Calculations on Br2 Cl4 Cs2 Zr1 (C2/m) with PBEsol yield a θ<sub>D</sub> from elastic constants of 124.9 K. Calculations on Bi1 O6 Sb1 Sr2 (R-3) with PBEsol yield a θ<sub>D</sub> from elastic constants of 338.3 K. With HSEsol, we obtain for Cd1 Mg1 Te3 Zn1 (R3m) a θ<sub>D</sub> from elastic constants of 187.8 K. Calculations on RbNaLi2S2 (P4mm) with PBEsol yield a θ<sub>D</sub> from elastic constants of 288.7 K.